Compound; Symmetry; Case; Functional; Result
ZrTiTe3; P21/m; (100) surface, 13.5 Å film; DFT (PBEsol); DOS near E_F (about ±0.2 eV) 0.788 states/eV per atom
VMoAs4; Cm; P at the As position (next to 3 As, 2 Mo and 1 V), site fraction 1/24; r2SCAN meta-GGA; "lattice parameter a 9.042 angstrom; unit-cell parameter b 3.319 angstrom; lattice parameter c 7.549 angstrom; mean distance between the dopant and its 6 nearest neighbours 2.539 angstrom; per-atom volume change ΔV/V_0 -0.662 %"
2H-CuAlO2; P63/mmc; (10-10) surface, 7.4 Å film; DFT (PBEsol); surface energy σ 1.08 J/m²
BiSbSe2Te; P21/m; nanosheet, 2 monolayers; LAK; conduction band minimum below the vacuum level 4.57 eV